Calculated properties

With SevenNet-l3i5 (machine-learned potential), we obtain for Pd₃PtGe₂Ga₂ (Pm, No. 6) a lowest zone-centre optic mode frequency (negative when imaginary) of 59.23 cm-1.

With PET-OMAD-S (machine-learned potential), we obtain for Ge₂Si (P3̄m1, No. 164) a lowest zone-centre optic mode frequency (negative when imaginary) of 59.25 cm-1.

With optB88-vdW, we obtain for zinc-blende GaAs (F-43m) (+4.5% shear strain between [110] and [001]) a lowest zone-centre optic mode frequency (negative when imaginary) of 246.8 cm-1.

Calculations on the lead strontium titanium oxide PbSrTi₂O₆ (Fm3̄m, No. 225) with LDA yield a lowest zone-centre optic mode frequency (negative when imaginary) of -89.61 cm-1, an orientationally averaged electronic relative permittivity ε_r,∞ of 7.495, a mean long-wavelength refractive index of 2.738 and a Δn (n_e − n_o) of 0.000. In the lab, Pb0.5Sr0.5TiO3 (alloy) shows a refractive index of 2.27 (film, at 532 nm).

Calculations on Pd₄SiGe (P6̄m2, No. 187) with MACE-MPA-0 (machine-learned potential) yield a lowest zone-centre optic mode frequency (negative when imaginary) of -96.61 cm-1.

With PBEsol, we obtain for zincblende zinc monosulfide (F4̄3m, No. 216) (under uniaxial strain of +1% in the [111] direction) a lowest zone-centre optic mode frequency (negative when imaginary) of 275.9 cm-1.

With GFN1-xTB (tight binding), we obtain for zincblende indium monoarsenide (F4̄3m, No. 216) (+2% isotropic strain within the (110) plane) a lowest zone-centre optic mode frequency (negative when imaginary) of 217.4 cm-1.

Calculations on Ca₄GeBr₄ (P4̄3m, No. 215) with PET-OMat-S (machine-learned potential) yield a lowest zone-centre optic mode frequency (negative when imaginary) of 45.42 cm-1.

With PBE, we obtain for hexagonal tungsten monocarbide a lowest zone-centre optic mode frequency (negative when imaginary) of 565.0 cm-1.

Calculations on the scandium bismuth iron oxide ScBi₂FeO₆ (R3, No. 146) with MACE-MPA-0 (machine-learned potential) yield a lowest zone-centre optic mode frequency (negative when imaginary) of 78.09 cm-1.

Calculations on InB4Sb5 (R3m) with MACE-MPA-0 (machine-learned potential) yield a lowest zone-centre optic mode frequency (negative when imaginary) of 31.47 cm-1.

With PET-OMAD-S (machine-learned potential), we obtain for AuCu₂ intermetallic (P3̄m1, No. 164) (under uniaxial strain of -1% in the [0001] direction) a lowest zone-centre optic mode frequency (negative when imaginary) of 78.15 cm-1.